DFT results

C14H8N2 [P21]
functional: r2SCAN+D3(BJ)
remark: doubtful: this method may have relaxed the cell to another structure than the given one
calculated energy band gap: 2.76 eV